First-principles data

Q: What does PBEsol give for a neutral H interstitial in Au3Cu5Sn8 (P-3m1) (48-atom cell)?
A: The DOS near E_F (about ±0.4 eV) is 0.332 states/eV per atom.

Q: What does PET-OMAD-S (machine-learned potential) give for hexagonal AlHf2 (P63/mmc)?
A: The G_VRH is 59.66 GPa, the polycrystalline Young's modulus (Hill) is 151.4 GPa, the C11 is 195.2 GPa, the C12 is 95.21 GPa, the C13 is 44.51 GPa and the C33 is 225.8 GPa.

Q: What does r²SCAN give for neutral antisite Pu on the Sr sublattice (Pu_{Sr}) in rhombohedral O4PuSr (R-3m) (supercell size: 24 atoms, reference: pure elements) (remark: doubtful: it includes the strain energy of another functional's geometry)?
A: The formation enthalpy is -4.9 eV.

Q: What does HSE06 give for a (001)-cut slab of NiSiW (ca. 10 Å thick, in the ordered crystal's own setting, outermost W sites occupied by Mo)?
A: The calculated bandgap energy is 0.0 eV.

Q: What does PET-OMAD-S (machine-learned potential) give for the (100) surface of Rb2CdSnTe4 (I-42m) (13.1 Å film)?
A: The specific surface energy is 0.2 J m-2.

Q: What does SOGGA give for a substitutional Ni impurity at the Co site (Ni_{Co}) (site 5 of 6) in trigonal Ag2Co3 (P3m1) (5.56% Ni doping)?
A: The DOS near E_F (about ±0.4 eV) is 0.921 states/eV per atom, the spin polarisation near the Fermi level is -62.55 %, the M_tot per cell is 29.23 μ_B and the maximum site-projected spin moment is 1.803 μ_B.

Q: What does PBEsol give for the neutral O vacancy (V_{O}) in tausonite (strontium titanium trioxide) (supercell size: 40 atoms, reference: pure elements) (remark: doubtful)?
A: The formation enthalpy is 5.4 eV.

Q: What does HISS give for a neutral O interstitial in Hf3TaSe8 (P-3m1) (36-atom cell)?
A: The DOS near E_F (about ±0.4 eV) is 0.173 states/eV per atom.

Q: What does r2SCAN+rVV10 give for tetragonal V5W11 (P4/mmm)?
A: The DOS near E_F (about ±0.4 eV) is 0.485 states/eV per atom.

Q: What does LDA give for neutral antisite Ti on the Ga sublattice (Ti_{Ga}) in cubic GaTi3 (Pm-3n) (32-atom supercell)?
A: The DOS near E_F (about ±0.4 eV) is 1.311 states/eV per atom.

Task: estimate the r2SCAN+D3(BJ)-ATM result for the (10-10) surface of Mg3RhCu2 (P-3m1) (3.8 Å film).
Answer: work function Φ 3.5 eV

Q: What does MS-PBEl give for the (001) surface plane of orthorhombic In6La5Y (Immm) (film thickness 8.2 Å) (remark: doubtful: it includes the strain energy of another functional's geometry)?
A: The specific surface energy is 0.8 J m-2.